TiNbSn2As2 [P4mm, No. 99] / SevenNet-0 (machine-learned potential) / incompressibility: 112 GPa
Ti2Ir2RhPt3 [Fmmm, No. 69] / GGA-PBEsol / heat of formation: -0.8 eV per atom